Computed values

- C4H6N2O7SSr (space group P-1, triclinic): r2SCAN+rVV10 volume 10.8 Å³ per atom
- Y3SbSe2 (space group P-3m1, trigonal): r2SCAN+rVV10 volume 25.5 Å³ per atom